Simulation summary

Task: estimate the harmonic transition-state theory on RPBE//rev-vdW-DF2 result for the dissociation of adsorbed HCl into adsorbed Cl and H on Al-terminated NiAl(100) (remark: probably too high; no saddle, as the path falls straight to the products; a reactant or product has no intact minimum).
Answer: 300 °C reverse rate constant per site at unit coverages, log10(k/s⁻¹) -3.1

Q: What does HISS give for an O vacancy near the interface of Al2O3 on Al0.25Ga0.75N(0001) (3.1 Å into the amorphous Al2O3 from interface 1, the Ga face, (0001), of Al0.25Ga0.75N against Al2O3, at a site bonded to 3 Al) (remark: one site in one model; shallow levels aren't counted; a lower structure may be missing)?
A: The q(EF = E_VBM), Al0.25Ga0.75N is 2 e and the q(EF = E_CBM), Al0.25Ga0.75N is 0.00 e.

Task: estimate the RPBE result for intergranular diffusion of B in fcc Rh along the (321)[-111] symmetric tilt CSL boundary (Σ7) (remark: the same calculation in r2SCAN missed its lab check).
Answer: migration activation energy Em of the B interstitial along [-111] 1.01 eV and migration activation energy Em of the B interstitial along [1-45] 1.56 eV

Task: estimate the RPBE ΔSCF on r2SCAN+rVV10 geometries result for a C atom (in C12H9Co2O6; bonded to O and Co, and to Ru of the surface) of reacted dicobalt hexacarbonyl tert-butylacetylene (split into C12H9Co2O6 (on O and Ru) and H (on Ru)) on Ru(0001), with a quarter layer of O in hcp hollows (2×2) (coverage 0.57 per nm²) (remark: not checked against measurements; other products may be lower).
Answer: core-level C 1s binding-energy shift (relative to C bonded to O and Co in gaseous CCTBA, a mean over 6 such atoms, after adding the adsorbate-free surface's work function) -2.40 eV

Task: estimate the rev-vdW-DF2 result for a single Mo adatom on monolayer 1T-ZrS2 (remark: the same calculation in r2SCAN+rVV10 missed its lab check on metal adatoms).
Answer: adsorption energy relative to the free atom (negative = bound) -4.575 eV

Task: estimate the harmonic transition-state theory on RPBE//rev-vdW-DF2 result for SiHCl3(a) → SiHCl2(a) + Cl(a) on Si-terminated t-MoSi2(112) predosed to a coverage of 6.5 Br atoms/nm² (1.24 nm² cell) (remark: the layer has a lower arrangement that the search missed; the barrier may be too high, as the path starts above the reactants' lowest state; the surface itself rearranges; counts from the reactant's rearranged layer; the top may be too high, as its layer is in a higher form than the reactant's).
Answer: log₁₀ of the reaction probability per gas-surface collision at 300 °C, without blocking by the layer -38.2

Q: What does DFT-PBEsol give for Li and Ti co-doped wurtzite GaN (8.33% and 16.7% of cation sites, respectively) (stress-free, one quasi-random Ga36Ti8Li4N48 cell) (remark: not checked against measurements)?
A: The a-axis lattice parameter is 3.209 Å and the c-axis lattice constant is 5.156 Å.

Task: estimate the PBE0-D3(BJ) on r2SCAN+rVV10 geometries result for the reaction P=O + H2 → P(H)-OH of one molecule with one P=O bond in P2O5-SiO2 glass with an atomic ratio Si:P of 8:1 (model composition Si32P4O74) (at one 1.45 Å bond picked for a low transition state, with the attacked P bonded to 4 O, and the double bond's O to 1 P) (remark: the glass is a bond-switching model).
Answer: computed band gap Eg at Γ of the pristine host (no molecule present) 7.51 eV, computed reactant-state energy gap of the cell at the Gamma point (molecule alongside) 7.56 eV and computed zone-center band gap of the reacted supercell 7.58 eV

Q: What does DFT-HSE06 give for a Ga–Li defect pair (Ga_Si–Li_i) in alpha-quartz SiO2 (charge +1, spin 1/2, about C1 symmetry, nucleus: Li with 4 O at 1.93 to 2.00 Å, 1 Si at 2.59 Å and 1 Ga at 2.63 Å, part of the defect, 3.97 Å from the atom with the most spin) (remark: HSE06, which gave the structure, may spread the hole too far)?
A: The isotropic hyperfine constant a(⁷Li) is -0.23 MHz, the anisotropic ⁷Li hyperfine constant b (A∥ = a + 2b) is 0.40 MHz, the ⁷Li quadrupolar coupling constant CQ is -0.10 MHz and the N↑ − N↓ in the atom's Voronoi cell is 0.000 electrons.

Task: estimate the PBEsol on HSE06 geometries result for a N–Si defect pair (N_C–Si_C) in cubic diamond (C) (charge 0, spin 1/2, about Cs symmetry, nucleus: Si with 1 N at 1.65 Å and 3 C at 1.73 to 1.74 Å, part of the defect, 2.7 Å from the atom with the most spin) (remark: the isotropic part lacks core polarization).
Answer: ²⁹Si isotropic hyperfine coupling constant -0.03 MHz and A_dip(²⁹Si) (A∥ = A_iso + 2A_dip) -0.59 MHz

Q: What does DFT-r2SCAN give for an O atom (neighbours Zn at 1.95 Å (which has 4 O), Zn at 2.00 Å (4 O), In at 2.10 Å (5 O), Zn at 2.45 Å (3 O); 3.34 Å from the defect) at an O vacancy (charge 0; the missing O was bonded to 1 In and 2 Zn; nearest metals Zn at 1.6 Å, Zn at 1.6 Å, In at 1.9 Å, Zn at 3.3 Å and Zn at 3.4 Å) in amorphous In-Zn oxide (In:Zn = 1:2) (remark: such values missed their lab check; a learned potential made the glass)?
A: The ¹⁷O NMR quadrupolar coupling parameter C_Q is -1.22 MHz and the electric field gradient asymmetry parameter is 0.66.

Q: What does rev-vdW-DF2 give for MoOCl4* → MoOCl3* + Cl* on Mo(110) precovered with 10.7 O/nm² (1.12 nm² cell) (remark: this method missed its lab check on clean surfaces' barriers; the layer rearranges into a higher form than its reference, and a lower one may exist; an adsorbed state may be short-lived; it may split as it lands; a ligand has nearly left the adsorbed molecule; the layer has a lower arrangement that the search missed; the barrier may be far too high, as the path may not begin at the reactant's lowest pose; a lower path, on which other bonds change too, may exist)?
A: The reverse activation barrier from the separately adsorbed products is 2.02 eV.